First-principles data

The (101) surface of RaAgPoF [P4/nmm] (8.4 Å film) was studied in HSE06 hybrid DFT, where its CBM depth below vacuum equals 1.92 eV.

Within r2SCAN meta-GGA, substitutional La on the vanadium site (12-fold site) in V₃B₂ [P4/mbm] (1 in 18) is found to have a near-Fermi-level density of states (DOS, window half-width ≈ 0.4 eV) of 0.371 states/eV per atom.